r2SCAN+rVV10 predicts that the reaction HfCp(NMe2)3 → C11H22HfN3* + H* (by C-H scission; HfCp(NMe2)3 = (cyclopentadienyl)tris(dimethylamido)hafnium) at a full inhibitor layer of N,N-dimethylaniline (bound by PhNMe2 → C8H10N* + ½ H2; 1.9 per nm²) on clean Ru(0001) surface (cell footprint 1.57 nm²) (remark: not checked against measurements; a product has no bond to the surface, and might desorb) has a final-state energy with products adsorbed, relative to reactants at infinite separation of 0.03 eV. RPBE//rev-vdW-DF2 predicts that the reaction SiCl4* → SiCl3* + Cl* on Mo(321) (remark: not checked against measurements) has a ΔE of reaction with adsorbates at infinite separation of -1.87 eV.